Calculated properties

We ran HSE on a F_i-Cl_C pair in 4H-SiC (#186) (4H polytype, charge +1, spin 1/2, on the hexagonal site of C, about C1 symmetry, nucleus: Si with 4 C at 1.88 to 1.90 Å and 1 Si at 2.63 Å, 2.63 Å from the atom with the most spin) (remark: rough, as it's sensitive to the k-mesh; the isotropic part lacks core polarization) and found that its ²⁹Si isotropic hf coupling (A_xx + A_yy + A_zz)/3 is -35.0 MHz and its ²⁹Si anisotropic HFCC A_aniso (A∥ = A_iso + 2A_aniso) is -1.32 MHz.